| crystal | case | functional | remark | result |
|---|---|---|---|---|
| insertion channel of the gas-phase SiHCl + ScCl3 reaction leading to Sc(SiHCl2)Cl2 | - | ωB97X-D3(BJ) | a species has a lower isomer; the bond is only partly broken in the product | Sc-Cl distance (broken bond, in the product) 2.47 Å; Sc-Cl Mayer bond order (broken bond, in the product) 0.56; Sc-Si distance (new bond in the product) 2.62 Å; Sc-Si Mayer bond order (new bond in the product) 0.72; Si-Cl distance (new bond in the product) 2.28 Å; Si-Cl Mayer bond order (new bond in the product) 0.70 |
| initial complex formed between ScCl2F and HF in the gas phase before protolytic cleavage to ScClF2 and HCl | multiplicity = 1 | ωB97X-D3(BJ) | - | Sc-Cl distance (bond that the reaction breaks) 2.37 Å; Sc-Cl Mayer bond order (bond that the reaction breaks) 0.83; H-F distance (bond that the reaction breaks) 0.97 Å; H-F Mayer bond order (bond that the reaction breaks) 0.81; Sc-F distance (bond that the reaction forms) 2.20 Å; Sc-F Mayer bond order (bond that the reaction forms) 0.29 |